Calculated properties

G0W0@ωB97X-D3(BJ)//ωB97X-D3(BJ) predicts that gaseous CFCl2Br (name: bromodichlorofluoromethane) has an EB of occupied level 7 (numbered from the HOMO, degenerate levels grouped) of 15.0 eV and an EB of occupied level 8 (numbered from the HOMO, degenerate levels grouped) of 18.3 eV.
G0W0@ωB97X-D3(BJ)//ωB97X-D3(BJ) gives gaseous GeCl2(NHMe2) (name: dichloro(dimethylamine)germanium) an EB of occupied level 7 (numbered from the HOMO, degenerate levels grouped) of 12.3 eV, an EB of occupied level 8 (numbered from the HOMO, degenerate levels grouped) of 14.6 eV, an EB of occupied level 9 (numbered from the HOMO, degenerate levels grouped) of 15.3 eV, an EB of occupied level 10 (numbered from the HOMO, degenerate levels grouped) of 15.8 eV, an EB of occupied level 11 (numbered from the HOMO, degenerate levels grouped) of 16.6 eV and an EB of occupied level 12 (numbered from the HOMO, degenerate levels grouped) of 17.7 eV.